{"formula": "otherwise H-saturated Ge(110) surface", "case": "those unreacted Ge-H bonds that were held in place (8 per cell) around the step H2S(g) → SH* + H* (at two bonded surface atoms (bare Ge and bare Ge)), supercell cross-section 1.4 nm²", "xc": "finite-field PBEsol", "remark": "not checked against measurements; the product may have lower forms; each bond is taken as a local mode", "summed infrared intensity of their stretches (after the step, field normal to the surface) [km/mol]": 110}
{"formula": "β-Si3N4(0001) functionalized with NH2 at 6.0/nm² and NH at 6.0/nm²", "case": "those unreacted N-H bonds that were held in place (17 per cell) around the step Ru(chd)(CO)3 → Ru(chd)(CO)2* + CO (chd = 1,3-cyclohexadiene), supercell cross-section 1.5 nm²", "xc": "finite-field PBEsol", "remark": "not checked against measurements; each bond is taken as a local mode", "summed infrared intensity of their stretches (before the step, field normal to the surface) [km/mol]": 183}